DFT results

compound  symmetry  system  theory  remark  top zone-centre optical mode [cm-1]
Ru4Au5  I4/mmm  -  GGA-PBEsol  without LO-TO splitting  281
orthorhombic Mg2Cd2S3Se  Cmm2  -  MACE-MPA-0 (machine-learned potential)  without LO-TO splitting  303
NaCuC2  P4/mmm  -  GGA-PBEsol  without LO-TO splitting  1969
orthorhombic NbV2CrN4  Cmmm  -  PET-OMat-S (machine-learned potential)  without LO-TO splitting  595
Cu2MnF6  C2/m  -  PET-OMat-S (machine-learned potential)  without LO-TO splitting  434
cubic PbSiO4  F-43m  -  HSE06 hybrid DFT  without LO-TO splitting  1074
C6H6BrN  P21/m  at 6 GPa  r²SCAN+D3(BJ)  without LO-TO splitting  3247
monoclinic C3H6N8O  P21/c  at 4 GPa  rVV10  without LO-TO splitting  3340
Mg4Au3In  R-3m  -  PET-OMAD-S (machine-learned potential)  without LO-TO splitting  246
LaZnGa3  I-4m2  -  PET-MAD-S 1.6 (machine-learned potential)  without LO-TO splitting  221
rhombohedral C12H12CrO6  R3  at 1.5 GPa  PET-OMAD-S+D3(BJ) (machine-learned potential)  without LO-TO splitting  3118
hexagonal ZrRhGa  P63/mmc  -  GGA-PBEsol  without LO-TO splitting  248
orthorhombic Cs3NaPd2H4  Amm2  -  GGA-PBEsol  without LO-TO splitting  1741
Pb2Zn3S2Se3  Imm2  -  r2SCAN meta-GGA  without LO-TO splitting  291
rhombohedral InGa6P3As4  R3m  -  PET-OMAD-S+D3(BJ) (machine-learned potential)  without LO-TO splitting  378
monoclinic NbTa2W8  C2/m  -  GGA-PBEsol  without LO-TO splitting  254
rhombohedral AgSbSn  R-3m  -  PET-OMat-S (machine-learned potential)  doubtful: it relaxed to a cell whose proportions differ from the given one's by over 8%; without LO-TO splitting  121
cubic LaLuMn2Al6  Fm-3m  -  GGA-PBEsol  without LO-TO splitting  522
V4CrSi3  I4/mcm  -  SevenNet-0 (machine-learned potential)  without LO-TO splitting  455
Zr2FeIn  P4/mmm  -  r2SCAN meta-GGA  doubtful: it relaxed to a cell whose proportions differ from the given one's by over 8%; without LO-TO splitting  204
hexagonal Ti4InSiN2  P-6m2  -  PET-MAD-S 1.6 (machine-learned potential)  without LO-TO splitting  562
Zr4C2PSe  P-6m2  -  GGA-PBEsol  without LO-TO splitting  536
triclinic C17H10FN3O2  P-1  at 1.5 GPa  r²SCAN+D3(BJ)  without LO-TO splitting  3298
trigonal RaSr2Hg6As6  P-31m  -  GGA-PBEsol  without LO-TO splitting  190